* BaFeNiAs2 (I-4m2, No. 119): r2SCAN + SOC orbital moments (spins along c, Fe) 0.045 μB, orbital moments (spins along [110], Fe) 0.069 μB
* K2Al2Sb2O7 (P-3m1, No. 164), at 300 kelvin: r2SCAN frequency below which heat is carried (90%) 177 cm-1
* CdAlSbSe (R3m, No. 160): r2SCAN+rVV10 rms displacement along one axis at 0 K (Cd) 0.047 Å, rms displacement along one axis at 0 K (Al) 0.054 Å, rms displacement along one axis at 0 K (Sb) 0.041 Å, rms displacement along one axis at 0 K (Se) 0.045 Å
* Li4GaOsO6 (C2, No. 5): r2SCAN field gradient Vzz (Os) 3.84 ×10²¹ V/m², field gradient's asymmetry (Os) 0.74
* hexagonal rhenium(0001)/rhombohedral germanium telluride (11-20) Schottky contact: r2SCAN+rVV10 with HSE06 band edges (remark: this method failed a lab check: a barrier's change between two metals on one substrate) hole barrier 0.25 eV
* Y4C2Sb (Cmcm, No. 63): r2SCAN nearest neighbours (Y–C) 2.42 Å, nearest neighbours (Y–Sb) 3.03 Å
* Ag2ZnSiO4 (Pc): GW (G0W0 from r2SCAN) theoretical band gap 2.9 eV
* AgAu2Zn5 (I4/mmm), 197Au Mössbauer spectrum: r2SCAN quadrupole splitting (Au) -0.69 mm/s, field gradient Vzz (Au) -6.47 ×10²¹ V/m², field gradient's asymmetry (Au) 0.00
* Hf2Pd3Hg (P4mm, No. 99): r2SCAN field gradient Vzz (Hg) -15.1 ×10²¹ V/m², field gradient's asymmetry (Hg) 0.00, quadrupole coupling size (Hg) 142 MHz, highest NQR line (Hg) 70.8 MHz
* BaBPO5 (P3221), Ge on B's site: r2SCAN with HSE06 band edges (remark: further charges may be stable) classical barrier to nonradiative capture (hole capture at charge 0) 0.19 eV, emission peak if radiative (hole capture at charge 0) 1.39 eV
* Hf8Si (I4/mmm, No. 139): r2SCAN lowest plasmon 17.01 eV, width of hyperbolic range 0.00 eV
* Pb3BiV3O12 (Cc, No. 9), geometry: r2SCAN: G0W0 from HSE06 theoretical least direct gap 4.50 eV
* NiPdPtAl (Pmmm, No. 47): r2SCAN + SOC orbital moments (spins along b, Pt) 0.042 μB, orbital moments (spins along b, Al) 0.002 μB
* MgIn3Sn (P21/c): r2SCAN energy above hull 78 meV/atom
* Ba2La(CO3)3F (P21/m, No. 11): GW (G0W0 from r2SCAN) theoretical least direct gap 8.16 eV, theoretical band gap with spin-orbit coupling 7.91 eV, theoretical least direct gap with spin-orbit coupling 8.11 eV
* ZnSnP14 (Pnma, No. 62): r2SCAN + SOC (remark: The undoped crystal's own electrons and holes change the coefficient by 10 μV/K or more up to 10¹⁸ per cm³ at 900 K, and the second set's often at heavier doping and lower temperature too. Those values hang on the gap, and on giving electrons and holes the same relaxation time. r2SCAN usually makes a gap too narrow. In the DFT code and without spin-orbit coupling, HSE06 gives these bands a gap of 1.88 eV) undoped Seebeck coefficient (600 K) -483 μV/K
* Mg3Au (P63cm, No. 185), Mössbauer signal from 197Au nuclei: r2SCAN quadrupole splitting (Au) -0.75 mm/s, field gradient Vzz (Au) -6.96 ×10²¹ V/m², field gradient's asymmetry (Au) 0.31
* MnTaVO6 (P-31c): r2SCAN + SOC orbital moments (spins along [1 −1 0], Mn) -0.003 μB
* MnPt5Sn (P4/mmm, No. 123): r2SCAN + SOC orbital moments (spins along c, Mn) 0.039 μB, orbital moments (spins along c, Sn) -0.005 μB, orbital moments (spins along a, Mn) 0.024 μB, orbital moments (spins along a, Sn) 0.000 μB
* romarchite (SnO), at 300 kelvin: r2SCAN+rVV10 median lifetime (heat carriers along the worst direction) 33 ps
* CsGeI3 (R3m): r2SCAN+rVV10 and r2SCAN electron polaron mass 0.32 m_e
* Rh2CrIn (I4/mmm, No. 139): r2SCAN + SOC orbital moments (spins along [0 1 0.04], Rh) 0.018 μB, orbital moments (spins along [0 1 0.04], Cr) 0.023 μB, orbital moments (spins along a, Cr) 0.018 μB
* VNiRuPt (Pmmm, No. 47): r2SCAN + SOC magnetic anisotropy constant 0.28 MJ/m³, magnetic anisotropy energy 0.031 meV per magnetic atom
* Sr6Rh5O15 (R32, No. 155): r2SCAN shifted to the HSE06 gap direct absorption at 589 nm 52 per μm